Calculated properties

formula; symmetry; case; method; remark; result
fcc Cu; -; interstitial B diffusion, path: the lowest for long-range travel; DFT (PBEsol); this method missed its lab check; "migration energy E_m at ΔV/V_0 = -1.5% (hydrostatic) 0.980 eV; migration energy E_m at ΔV/V_0 = +1.5% (hydrostatic) 0.931 eV; E_m at -2% biaxial (111) in-plane strain, most favourable orientation 0.755 eV; E_m at +2% biaxial (111) in-plane strain, most favourable orientation 0.740 eV; activation energy for migration in the most favorable orientation, uniaxially stressed along [100] to -1% strain 0.916 eV; activation energy for migration in the most favorable orientation, uniaxially stressed along [100] to +1% strain 0.930 eV"
amorphous InGaO_x (In/Ga = 1/1); -; "O atom (bonded to 2 In and 1 Ga; 3.28 Å from the defect) at interstitial H (charge -1; as H on metal; nearest metals Ga at 1.8 Å, In at 2.0 Å, In at 2.7 Å, In at 3.1 Å and In at 3.4 Å)"; r2SCAN meta-GGA; "such values missed their lab check; a learned potential made the glass; usually not the lowest form at this charge; includes a lasting rearrangement of the glass"; "¹⁷O quadrupolar coupling constant C_Q 5.75 MHz; electric-field-gradient (EFG) asymmetry η 0.59"
methylated amorphous SiO2 (a model of SiOCH), with 2.8 Si-CH3 and 1.4 OH per nm²; -; full inhibitor layer of benzoic acid (bound by PhCOOH + OH* → C7H5O2* + H2O), 1.45 nm² cell, 0.7 molecules per nm²; r2SCAN+rVV10; "another form might fill its gaps; one patch of a glass that a learned potential made; the slab may have a lower form; this layer may not form"; "highest occupied Kohn-Sham eigenvalue of the slab, measured from the vacuum level -6.69 eV; lowest unoccupied state of the slab, referenced to vacuum -2.28 eV"
amorphous InGaZnO4 (a-InGaZnO4); -; "O atom (bonded to 2 In and 1 Ga; 3.87 Å from the defect) at interstitial H (charge -1; as H on metal; nearest metals Ga at 1.6 Å, Ga at 2.6 Å, In at 2.7 Å, Zn at 2.9 Å and Ga at 3.0 Å)"; LAK on r2SCAN geometries; "such values missed their lab check; a learned potential made the glass; usually not the lowest form at this charge"; ¹⁷O quadrupolar coupling constant C_Q 4.90 MHz
diamond (C); -; interstitial B diffusion, path: the lowest for long-range travel, charge -1; r2SCAN meta-GGA; this method missed its lab check; "activation volume for migration (positive when the barrier increases with pressure) -0.6 Å3; strain derivative of the migration barrier for biaxial strain in the (001) plane (tensile positive), minimum over orientations -254 meV/%; dE_m/dε for in-plane biaxial strain, (001) plane (ε > 0 in tension, max. over orientations) 236 meV/%; lower limit over orientations of the slope of hopping barrier versus tensile strain, uniaxial loading along [110] -152 meV/%; max. dE_m/dε over orientations (uniaxial stress ∥ [110], tensile ε > 0) 198 meV/%"
interstitial O in non-crystalline In-Ga oxide of metal ratio In:Ga = 3:1; -; peroxide configuration when the defect charge is 0, one O coordinated by Ga (2.04 Å) and In (2.14 Å), the other by three In (2.16, 2.32, 2.40 Å); HISS; "a learned potential made the glass; not checked against measurements, and a related check on crystals missed; a single hole may be bound too weakly; one site in one model"; effective Hubbard correlation energy U of the defect -1.13 eV
layered hexagonal (held flat) GaN with Mg on 4.17% of the cation sites and Ti on 4.17% of the cation sites; -; stress-free, one quasi-random Ga44Mg2Ti2N48 cell; DFT-LDA; not checked against measurements; relative energy with respect to the wurtzite phase 417.3 meV per formula unit
gaseous PtOF; -; name: fluorooxoplatinum; ωB97M-V//ωB97X-D3(BJ); -; "Pt 6s AO contribution to the excess-electron MO (optimized anion) 50 %; Pt 5d AO contribution to the excess-electron MO (optimized anion) 37 %; O 2p AO contribution to the excess-electron MO (optimized anion) 10 %; rms radius of the added electron's orbital at the anion equilibrium geometry 1.5 angstrom"
orthorhombic Hf0.5Zr0.5O2(100)/amorphous Al2O3 stack; -; "Al atom (bonded to 6 O at 1.88 to 2.13 Å; 4.5 Å into the amorphous Al2O3 from the interface) in a stack"; HSE06 ΔSCF; "atoms' shifts narrowly missed their lab check; one small model of the interface; the alloy is an ordered stand-in; the frozen core made Al's shifts 12% off in test molecules"; core-level shift (CLS) of Al 2p from its mean binding energy at interior sites of the amorphous Al2O3 0.55 eV
interfacial Mn at coincident Cu(111)/w-AlN(0001) (Al-terminated); -; 1 solute per 0.72 nm², 13:9 surface unit cell match, twist angle 13.9°, AlN strain -2.2% and -2.2%; r2SCAN meta-GGA; "this method missed its lab check; an idealized interface, with no sites tried inside the AlN; the host has moments that may be an artifact; the conductor would break within itself first"; "effect of solute on work of separation, per solute atom, Rice-Wang (positive = cohesion-enhancing, negative = embrittling), Cu-side fracture surface carrying the solute -0.03 eV; change in ideal work of separation per area, solute remaining on the Cu surface -0.01 J/m2"
3-hexyne adsorbed on hydroxylated α-Al2O3(0001), with 15.3 bridging OH per nm²; -; undissociated, 0.73 molecules/nm²; ωB97M-V//r2SCAN+rVV10; not checked against measurements; E_slab+ads − E_slab − E_ads,free -0.81 eV
gas-phase dissociative electron attachment e⁻ + Si(iBu)Cl3 → Si(iBu)Cl2 + Cl⁻; -; -; PBE0-D3(BJ)//ωB97X-D3(BJ); not checked against measurements; 0 K thermochemical threshold energy 1.13 eV
free-standing 2H-MoTe2 monolayer containing Nb_Mo beside V_Te; -; -; rev-vdW-DF2; such values missed their lab check; "double acceptor level (2−/−) above E_v 1.76 eV; double acceptor level (2−/−) below E_c -0.65 eV; (-1/-2) charge transition level relative to the vacuum level -3.32 eV"
adsorbed SiH3N(CH3)2 on Ni/Si-terminated NiSi(111); -; -; rev-vdW-DF2; "this method missed its lab check; some starts fell apart, so it may be short-lived"; "chemisorption or physisorption energy (negative if bound) -1.21 eV; formation energy ΔE_f with respect to gaseous CH4, NH3, SiH4 and H2 0.41 eV"
surface reaction CH3CH(CH2)NC_ads → CH3C(CH2)NC_ads + H_ads on single-crystal Ni(111); -; -; optB88-vdW//rev-vdW-DF2; the same calculation in rev-vdW-DF2 missed its lab check; energy barrier for the surface reaction from the adsorbed initial state 0.71 eV
the transition state of the gas-phase addition WO2Cl2 + CH3OH → WO(CH3O)(OH)Cl2; -; singlet path; ωB97X-D3(BJ); -; "modulus of the imaginary frequency ω‡ 1528 cm⁻¹; net Hirshfeld charge on the first reactant moiety -0.07 e"
gas-phase DI channel e⁻ + SiH(OH) → 2e⁻ + Si(OH)⁺ + H; -; -; CCSD(T)//ωB97X-D3(BJ); not checked against measurements; 0 K thermochemical threshold energy 9.78 eV
tetragonal rutile SnO2; -; vacant O site (Vac_O), charge 0, atom: Sn with 5 O at 2.07 to 2.08 Å, 2.0 Å from the defect; r2SCAN ΔSCF; such values missed their lab check, which had only other elements; "ΔBE(Sn 3d) vs. defect-free bulk -0.48 eV; initial-state contribution to the Sn 3d core-level shift relative to the perfect crystal 0.16 eV; final-state contribution to the Sn 3d core-level shift relative to the perfect crystal -0.64 eV"
cubic TiN; Fm-3m, cubic; open step edge running parallel to [11-2] on N-terminated (111) terraces, from the stepped (153) surface with 4.5 Å wide terraces, unreconstructed steps one layer high, edge termination most favoured by PBEsol at the middle of the chemical potential range, with 3-coordinate N as its most undercoordinated atom, 1 N missing per step period compared with the crystal and its terraces, evaluated for 5-coordinate N (neighbours counted to 2.53 Å); DFT (PBEsol); -; "outward relaxation perpendicular to the vicinal surface relative to the bulk-terminated position -0.03 angstrom; average bond length change relative to bulk -1.2 %"
monoclinic ZrO2; -; Sb substituting for Zr (Sb_Zr), charge 0, spin 1/2, about C1 symmetry, nucleus: O with 3 Zr at 2.16 to 2.28 Å and 1 Sb at 2.23 Å, 2.23 Å from the atom with the most spin; HSE06 hybrid DFT; this charge is never the stable one; "isotropic ¹⁷O HFCC -48.8 MHz; uniaxial hyperfine constant b of the oxygen-17 nucleus (A∥ = a + 2b) -14.3 MHz; e²qQ/h for ¹⁷O -2.23 MHz; EFG asymmetry (V_xx − V_yy)/V_zz 0.21; ∫(ρ↑ − ρ↓) dV over the atom's Voronoi cell 0.095 electrons; s-orbital spin population in the atom's PAW sphere 0.006 electrons"
isolated neutral K–Ge atom pair; -; lowest-energy state found, separate α and β spatial orbitals; scalar-relativistic Hartree-Fock; unlike r2SCAN's; "net number of unpaired spins at a separation of 0.3 Å 1; net number of unpaired spins at a separation of 0.9 Å 3; net number of unpaired spins at a separation of 2 Å 3"
amorphous In-Ga-Zn-O (In:Ga:Zn = 2:2:1); -; O atom (bonded to 3 In at 2.08 to 2.14 Å), defect-free, melt-quenched sample 5; r2SCAN meta-GGA; "such values missed their lab check; a learned potential made the glass"; "¹⁷O quadrupolar coupling constant C_Q 6.14 MHz; electric-field-gradient (EFG) asymmetry η 0.77"
amorphous In-Zn oxide (In:Zn = 5:1); -; "O atom (neighbours In at 2.10 Å (which has 5 O), In at 2.25 Å (4 O), In at 2.41 Å (6 O), In at 2.42 Å (6 O); 2.83 Å from the defect) at an O vacancy (charge +1; the missing O was bonded to 3 In; nearest metals In at 2.1 Å, In at 2.5 Å, In at 2.6 Å, In at 3.1 Å and In at 3.3 Å)"; LAK on r2SCAN geometries; "not checked against measurements; a learned potential made the glass; it may ionize in a larger cell; this form is never the stable one in HSE06"; "¹⁷O a_iso -81.0 MHz; smallest-magnitude principal value of the ¹⁷O hyperfine tensor -67.0 MHz; intermediate-magnitude principal value of the ¹⁷O hyperfine tensor -67.0 MHz; largest-magnitude ¹⁷O A-tensor principal component -109 MHz"
loss of F⁻ from SiF(OH)2 on gas-phase electron attachment to leave neutral Si(OH)2; -; -; B2GP-PLYP-D3(BJ)//ωB97X-D3(BJ); not checked against measurements; 0 K thermochemical threshold energy 1.21 eV
amorphous In-Ga-Zn-O (In:Ga:Zn = 2:1:1); -; "O atom (bonded to 1 In and 2 Ga; 3.25 Å from the defect) at an O vacancy (charge 0; the missing O was bonded to 3 In; nearest metals In at 1.7 Å, In at 1.9 Å, In at 2.3 Å, In at 3.1 Å and Ga at 3.3 Å)"; LAK on r2SCAN geometries; "such values missed their lab check; a learned potential made the glass"; ¹⁷O quadrupolar coupling constant C_Q 3.85 MHz
amorphous HfO2 with 6.7 OH per nm²; -; "reaction [C5H7O2]* + Hf(NEtMe)4 → NEtMe* + [C5H7O2]Hf(NEtMe)3* (Hf(NEtMe)4 = tetrakis(ethylmethylamido)hafnium) at a full inhibitor layer of acetylacetone (enol) (bound by Hacac + OH* → C5H7O2* + H2O; 3.3 per nm²), 1.19 nm² cell"; HSE06-D3(BJ)//r2SCAN+rVV10; "not checked against measurements; a higher saddle may lie on the way; an unconfirmed saddle; crowded by its periodic images; one patch of a glass that a learned potential made"; activation energy from the adsorbed state 2.66 eV
amorphous InZnO_x (In/Zn = 1/1); -; hydroxyl's O at interstitial H (charge +1); r2SCAN with a full core hole; "such values missed their lab check; a learned potential made the glass; some sites aren't minima in HSE06; most sites include a lasting rearrangement of the glass"; "O K-edge onset (σ = 0.25 Mb, 1 eV broadening, calibrated to expt. ZnO peak, avg. of 15 sites) 533.19 eV; lowest site-resolved O K-edge NEXAFS onset (15 sites, threshold of 0.25 Mb, spectra broadened by 1 eV and calibrated to the experimental peak of ZnO) 532.30 eV; O K-edge XANES onset energy (maximum across 15 sites, 0.25 Mb cross-section criterion, 1 eV broadening, energy scale aligned with the measured ZnO peak) 533.90 eV; variability (1 SD) of the O K-edge absorption threshold across 15 sites 0.46 eV; mean O K-edge onset energy of the 5 sites coordinated by 2 In and 1 Zn (at a cross section of 0.25 Mb, 1 eV broadening, aligned to the experimental ZnO peak) 533.05 eV; O K-edge onset for O bonded to 3 In (σ = 0.25 Mb, 1 eV broadening, calibrated to expt. ZnO peak, avg. of 4 sites) 532.92 eV"
gaseous tantalum pentaiodide (TaI5); -; "I atom (bonded to Ta; I-Ta 2.65 Å; one of 3 alike), free gas-phase molecule"; HSE06 ΔSCF on r2SCAN+rVV10 geometries; its lab check passed, but lacked some of these elements; "I 3d5/2 binding energy (referenced to the vacuum level, calibrated to one measured line) 626.22 eV; I 3d5/2 binding energy minus that of I bonded to H in gaseous HI -1.34 eV"
wurtzite InN; P63mc; Ta on In's site, with chemical potentials relative to the elements of -3.05 eV for Ta and 0 eV for In; r2SCAN with HSE06 band edges; "an unsure finite-size correction; not checked against measurements"; "defect formation energy at the valence band maximum (q = +2) -2.65 eV; ΔH_f (E_F = E_VBM + E_g/2) -1.97 eV"
otherwise H-covered Si(001)-2×1; -; "reaction SiHCl(g) → SiHCl* (addition to dangling bonds; the Si atom bridges the two sites) at the two atoms of one dimer (bare Ge and bare Ge), 2.36 nm² cell"; r2SCAN+rVV10; "not checked against measurements; one of the step's bonds has already formed"; binding energy before reaction (negative if bound) -1.98 eV
polar orthorhombic (Pca21) ZrO2 with Sc on 6.25% of the cation sites and compensating vacancies on 1.56% of the O sites; -; (111) film at +3% biaxial strain, one quasi-random Zr30Sc2O63 cell, uniform polarization reversal with oxygen crossing the cation planes, through Pbcm; r2SCAN+rVV10; "not checked against measurements; the polar phase is strongly distorted"; "ferroelectric switching barrier 159.6 meV per formula unit; energy of the switched state relative to the initial state, with the dopant sites unchanged -4.5 meV per formula unit; half of the polarisation reversal 2P_s along the c-axis 75.7 μC/cm2; spontaneous polarization along the film normal 42.4 μC/cm2"
3C-SiC; F-43m; vacancy of C next to a vacancy of C, in its lowest form at each charge; HSE06 hybrid DFT; not checked against measurements; "charge-state +2 relaxation volume, Fermi level pinned to the valence band edge -2.5 Å3; relaxation volume of the defect with charge +2, electron chemical potential at the CBM -3.4 Å3; minimum dE_f/dε over defect orientations for biaxial tensile strain in the (001) plane, q = +2, E_F at the VBM 17 meV/%; upper bound over defect orientations of the formation energy change per unit tensile biaxial strain in the (001) plane, charge +2, Fermi level at VBM 112 meV/%; lowest slope of formation energy vs. tensile strain among defect orientations, uniaxial stress along [110], charge +2, Fermi level at the valence band maximum -116 meV/%; max. dE_f/dε over orientations (uniaxial stress ∥ [110], tensile ε > 0, q = +2, E_F = E_VBM) 134 meV/%"